HfSnO4 in I-4m2, +0.8% biaxial strain in the (110) plane / M08-SO / calculated minimum direct energy gap: 8.095 eV